Crystal	Symmetry	System	Method	Remark	Result
α-Al2O3	R-3c, rhombohedral	Si-Zr pair (SiAl–ZrAl), charge -1, spin 1/2, about C1 symmetry, nucleus: Zr with 6 O at 2.10 to 2.23 Å, part of the defect and with the most spin	HSE06	hardly checked against measurements for such a metal; this charge is never the stable one; much of the isotropic part may be the PAW potential's error; the isotropic part is numerically unsure by about 3 MHz; the orbital term is left out, and may be large; the isotropic part lacks core polarization	isotropic component of the ⁹¹Zr hyperfine tensor 111 MHz
low quartz (SiO2)	-	B-Hf pair (BSi–HfSi), ground-state configuration in each charge state	DD-r²SCAN	not checked against measurements	ΔV_rel (q = -1, EF = EV) 8.8 Å^3; relaxation volume in charge state -1 with the Fermi level at the conduction band minimum -11.9 Å^3; dE_f/dε_∥ ((001) biaxial strain, tension positive, charge state -1, EF = E_VBM) -50 meV/%; strain sensitivity of the defect formation energy under [100] uniaxial tensile stress, signed minimum over orientations (q = -1, Fermi level at VBM) -66 meV/%; strain coefficient of the formation energy (tension positive) for uniaxial loading along [100] with free lateral relaxation, most positive over orientations, charge -1, Fermi level at EV 45 meV/%
monoclinic indium gallium zinc oxide (InGaZnO4)	P2/m, monoclinic	Li-Sn pair (LiZn–SnGa), ordered cation arrangement, net magnetization 1 μB (q = +1), 0 μB (q = 0)	HSE06	the carrier changes its orbital on the way; from an extrapolated curve; such barriers missed their lab check, and real ones can be far lower	nonradiative electron capture barrier in the Marcus approximation, charge state +1 before capture 0.72 eV; ΔEb for hole capture, q = 0 (classical, from potential energy curves along the configuration coordinate) 0.15 eV; Eb (Marcus), hole capture, q = 0 0.17 eV
w-AlN	-	substitutional Cr impurity at the Al site (CrAl), charge 0, spin 3/2, about Cs symmetry, nucleus: Cr with 4 N at 1.95 to 1.98 Å, part of the defect and with the most spin	HSE06	not checked against measurements	CQ(⁵³Cr) -28.3 MHz; asymmetry of the EFG tensor 0.67
3C-SiC	F-43m, cubic	substitutional Fe impurity at the Si site (FeSi), 3C polytype, charge +2, spin 1, about Td symmetry, nucleus: C with 4 Si at 1.87 to 1.90 Å, 3.62 Å from the atom with the most spin, mean of 12 alike	HSE06	may be spin-contaminated	isotropic HFCC for ¹³C 0.49 MHz; anisotropic ¹³C HFC A_aniso (A∥ = A_iso + 2A_aniso) 0.61 MHz; spin-up minus spin-down electron count in the atom's Voronoi cell -0.001 electrons; Np↑ − Np↓ in the atom's PAW sphere -0.001 electrons
bare Au(111)	-	ordered monolayer of the carboxylic acid C12H22O2 (R-COOH → RCOO* + ½ H2, R = undec-10-enyl), 3.92 molecules per nm², 2 per cell	optB88-vdW on rev-vdW-DF2 geometries	this kind of calculation missed its lab check; such changes were mostly too negative; noisy by about 0.05 eV; without the herringbone reconstruction	work-function modification Δϕ due to the coating -0.56 eV
an intermediate of the gas-phase silylation Ir(hfac)(CO)2 + Si2H6 → Ir(SiH3)(CO)2 + SiH3OC(CF3)(CHC(CF3)(O))	-	singlet, whose only reacting bonds are the old Ir-O and the new Ir-Si; hfac: hexafluoroacetylacetonate	ωB97X-D3(BJ)	-	d(Ir–O) for the bond broken by the reaction 2.09 angstrom; Mayer bond order (MBO) of the Ir–O bond cleaved during the reaction 0.66; length of the silicon–silicon bond that breaks during the reaction 3.14 angstrom; Mayer bond order of the silicon–silicon bond that breaks during the reaction 0.13; Ir-Si internuclear distance for the bond formed in going from reactants to products 2.36 angstrom; Mayer bond order for the iridium–silicon bond established in the course of the reaction 0.90
cubic diamond (C)	-	substitutional Pd dopant (PdC), charge -1, spin 3/2, about Td symmetry, nucleus: C with 4 C at 1.52 to 1.55 Å, 3.93 Å from the atom with the most spin, mean of 12 alike	DD-PBE0 on HSE06 geometries	-	isotropic HFCC for ¹³C 12.7 MHz; anisotropic ¹³C HFC A_aniso (A∥ = A_iso + 2A_aniso) 1.19 MHz; spin-up minus spin-down electron count in the atom's Voronoi cell 0.029 electrons
the reaction SiH2I2* → SiH2I* + I* on Co/Si-terminated CoSi(100) precovered with 3.4 CH2CHCH2 per nm²	-	1.17 nm² cell	r²SCAN+rVV10//rev-vdW-DF2	the same calculation in rev-vdW-DF2 missed its lab check on clean surfaces' barriers; the barrier may be too high, as the path starts above the reactants' lowest state; the layer rearranges into a higher form than its reference, and a lower one may exist; the slab's lower magnetic state isn't used	apparent activation energy relative to the gas-phase reactant -1.11 eV; transition-state destabilization relative to the clean surface, both energies referenced to the gas (positive = less stable) 1.48 eV
CF2 adsorbed on Si(111) with monolayer OH termination of the top Si atoms	-	molecular adsorbate, areal density 0.87 nm⁻²	HSE06-D3//r²SCAN+rVV10	not checked against measurements; an idealized termination; at best metastable, as a reacted form is lower in r2SCAN+rVV10	Ead (negative values indicate attraction to the surface) -0.38 eV
HfO2	Pca21	C on O's site, on the O site with 4 Hf neighbours at a mean 2.18 Å, net spin 1 μB at charge +5 and 0 μB at charge +4	r²SCAN	it has rearranged away from the named sites; one charge is never the lowest (negative U); an unsure charge correction; a lower structure may be missing; from an extrapolated curve; such barriers missed their lab check, and real ones can be far lower	classical barrier for electron capture at charge state +5 (configuration-coordinate diagram) 1.52 eV
interstitial K in amorphous TeO2	-	EF = (E_VBM + E_CBM)/2	r²SCAN	not checked against measurements; a learned potential made the glass	ground-state charge state 1 e
the aqueous cleavage of the Y-O bond of Y(OH)2(H2O)-OSi(OH)3 (a cluster model of a silicate of Y) by HF2⁻	-	3 further explicit waters, etchant at 1 mol/L, a path on which the metal first binds the new group	r²SCAN-D4/SMD//B3LYP-D4	this method missed its lab check; the metal has fewer neighbors than in many solids, so may react far more easily than its film; the metal may hold too few waters; ωB97M-V's barriers on metals are below measured ones; forms with a further bridge, which can be much lower, were left out	Gibbs free energy barrier at 25 °C (largest rise from the reactants or any preceding minimum) 28.9 kJ/mol; log10 of the pseudo-first-order Eyring rate constant per bond in s⁻¹ at 25 °C and 1 mol/L etchant 7.7
lone Co adatom at a square-microfaceted A step on Ag(111)	-	-	r²SCAN+rVV10	this method missed its lab check on barriers	upper-terrace surface diffusion activation energy, hop mechanism 0.063 eV; Ea for hopping along the step foot 0.391 eV; Ea for step descent by hopping (initial state at the upper step edge) 0.544 eV; Ehrlich–Schwoebel barrier for hopping (step-descent saddle energy minus terrace saddle energy) 0.488 eV; Eex for descent of the step (from the upper edge) 0.223 eV; saddle-point energy for step descent by exchange relative to the terrace-diffusion saddle point 0.167 eV
H diffusion in bulk Cu	-	-	r²SCAN+rVV10	the same calculation in r2SCAN missed its lab check	Q (formation + migration) 0.38 eV
CH2NH adsorbed on Al-terminated Ni2Al3(10-11)	-	-	detailed balance with unit sticking on RPBE//rev-vdW-DF2	the same calculation in rev-vdW-DF2 missed its lab check on binding energies	base-10 logarithm of the desorption rate constant in s⁻¹ at 200 °C -3.1; base-10 logarithm of the desorption rate constant in s⁻¹ at 300 °C 0.5; base-10 logarithm of the desorption rate constant in s⁻¹ at 400 °C 3.1
SiO2 on the polar faces of 4H-SiC (model 4)	-	C atom (bonded to 1 N at 1.43 Å and 3 C at 1.64 to 1.69 Å; bonded to the added N; 0.9 Å into the 4H-SiC from the interface at the Si face (0001) of 4H-SiC) at a regular C-C bond with added NH (charge 0; 0.1 Å into the 4H-SiC from the interface at the Si face (0001) of 4H-SiC) in a stack	HSE06 ΔSCF	atoms' shifts narrowly missed their lab check; one small model of the interface; a bond of the stack has broken; the named bond stays whole, and another breaks	C 1s core-level shift relative to the same atom in the defect-free structure 0.89 eV
unimolecular decomposition Mn(CF3)(CO)4⁻ → CO + Mn(CF3)(CO)3⁻ in vacuum	-	-	ωB97M-V//ωB97X-D3(BJ)	not checked against measurements; the double hybrid and the other functionals disagree; far from the other functionals	0 K dissociation energy 1.63 eV
H_O in a-InSiO (In:Si = 14:1)	-	mean value over the sites	HISS	a learned potential made the glass; not checked against measurements; only 6 of 12 sites gave a value	reaction energy of H2 gas with the vacancy to fill it, per H atom, charge 0 empty and +1 filled, Fermi level at the conduction band edge (CBM), negative if favorable -0.41 eV
Si3H8* → SiH3SiH2SiH2* + H* step on Si-terminated t-WSi2(112) at a CH3 precoverage of 4.8 nm⁻²	-	1.24 nm² surface supercell	r²SCAN+rVV10//rev-vdW-DF2	the same calculation in rev-vdW-DF2 missed its lab check on clean surfaces' barriers	activation barrier relative to the adsorbed reactant 0.80 eV; Ea of the reverse step, with the products adsorbed apart as the reference 0.90 eV; apparent activation energy relative to the gas-phase reactant 0.41 eV; transition-state destabilization relative to the clean surface, both energies referenced to the gas (positive = less stable) 0.66 eV
anatase cell of 16 TiO2 units with 1 La and 1 V occupying Ti positions	-	lowest in energy of the arrangements tried, cell shape and volume relaxed, space group P1	r²SCAN+rVV10	not checked against measurements	max. O displacement from ideal site 0.89 angstrom
amorphous In-Ga-Zn oxide (In:Ga:Zn = 1:1:4)	-	O atom (bonded to 1 In, 1 Ga and 2 Zn; 3.19 Å from the defect) at interstitial H (charge +1; as a hydroxyl; nearest metals Zn at 2.4 Å, Zn at 2.5 Å, Zn at 2.5 Å, Zn at 2.7 Å and In at 3.2 Å)	HSE06 on r²SCAN geometries	such values missed their lab check; a learned potential made the glass	C_Q(¹⁷O) -2.75 MHz
β-Ga2O3	C2/m	Li on Ga's site next to Zn on Ga's site, charge 0, spin 1/2, on the Ga site with 4 O at a mean 1.84 Å and the Ga site with 4 O at a mean 1.84 Å, about C1 symmetry, nucleus: Ga with 4 O at 1.83 to 1.86 Å, 3.2 Å from the atom with the most spin	DD-PBE0 on HSE06 geometries	the isotropic part lacks core polarization	gallium-69 contact hyperfine constant -40.7 MHz; anisotropic part (A∥ − a_iso)/2 of the ⁶⁹Ga hyperfine interaction 0.67 MHz
amorphous multicomponent oxide with In, Ga and Zn cations in a mole ratio of 2:3:1	-	In atom (bonded to 6 O at 2.08 to 2.55 Å), quenched, defect-free, sample ID 3	LAK on r²SCAN geometries	such values missed their lab check, which had only other elements; a learned potential made the glass	¹¹⁵In quadrupolar coupling constant C_Q 120 MHz
reaction Ru(C2H5)Cp(CO)2* → Ru(C2H4)Cp(CO)2* + H* on Ru(10-15) precovered with 8.9 O per nm²	-	1.69 nm² surface supercell	optB88-vdW//rev-vdW-DF2	the same calculation in rev-vdW-DF2 missed its lab check on clean surfaces' barriers; the layer has a lower arrangement that the search missed; the layer rearranges into a higher form than its reference, and a lower one may exist; the search may have missed a lower arrangement of the layer; it binds differently on the clean surface; further bonds break past the saddle	transition-state destabilization relative to the clean surface, both energies referenced to the gas (positive = less stable) 1.56 eV
amorphous HfO2 on an amorphous InGaZnO4 substrate	-	O atom (bonded to 1 Ga at 1.84 Å and 2 In at 2.11 to 2.26 Å; 1.5 Å from the defect's centre; 5.0 Å into the amorphous InGaZnO4 from the interface) at interstitial H (charge +1; 4.0 Å into the amorphous InGaZnO4 from the interface) in a stack	HSE06	one small model of the interface	oxygen partial atomic charge (IAO scheme, ground state) -0.83 e
tetragonal tungsten nitride (W2N)	I41/amd, tetragonal	free-standing [100] nanowire (d = 0.46 nm), W4N2 per period, 6 atoms in total	r²SCAN	this method missed its lab check on elements' work functions; magnetic here, unlike the bulk, perhaps spuriously	work function Φ 3.45 eV
t-phase Hf0.5Zr0.5O2 (P42/nmc) with 12.5% Ga (cation-site basis) and 3.12% compensating O vacancies (O-site basis)	-	εxx = εyy = 0% referred to the polar phase's (001) plane, this phase's own lowest-energy orientation, one SQS realization, Hf14Zr14Ga4O62	LDA	the same calculation in r2SCAN+rVV10 missed its lab check; the tetragonal cell is distorted, and is tetragonal only on average	energy referenced to the polar Pca21 film -29.9 meV per formula unit
intermediate of the gas-phase protolysis Pt(CH3)2(cod) + PH3 → Pt(CH3)(PH2)(cod) + CH4	-	singlet, whose only reacting bonds are the old Pt-C and the new Pt-P; cod: 1,5-cyclooctadiene	PW6B95-D3(BJ)//ωB97X-D3(BJ)	not checked against measurements	ΔH(298 K) relative to separated reactants 51.4 kJ/mol
hexagonal niobium silicide (NbSi2)	P6222, hexagonal	substitutional In impurity at the Si site (InSi)	optB86b-vdW on r²SCAN geometries	not checked against measurements	dissolution energy of In with elemental bulk In and Si as reference states 1.77 eV
adsorbate-free Mo(110)	-	I atom (bonded to Ti, and to 3 Mo of the surface; one of 2 alike) of intact adsorbed TiI4, adsorbate coverage of 0.89 per nm²	r²SCAN ΔSCF on r²SCAN+rVV10 geometries	its lab check passed, but had no case like this; partly dissociated, with a bond stretched by over 18%; at best metastable, as a reacted form is lower	I 3d5/2 core-level binding energy relative to EF (calibrated against one experimental peak) 620.39 eV
ZnO(0001) (wurtzite, hydroxylated, 5.6 bridging OH/nm²)	-	Cl atom (bonded to 2 F, and to O of the surface) of intact adsorbed ClF3, adsorbate coverage of 0.92 per nm²	PBEsol ΔSCF on r²SCAN+rVV10 geometries	its lab check passed, but had no case like this; the slab has an unscreened polarization field; partly dissociated, with a bond stretched by over 18%; the slab's own field lowers the top's lines by roughly 0.2 eV against the substrate's; at best metastable, as a reacted form is lower; a bond of the surface opens; less sure, as electrons probably drifted into a level that the hole pulls down	Cl 2p3/2 core-level binding energy (CLBE, from the surface's pre-adsorption vacuum level, aligned to one measured peak) 206.34 eV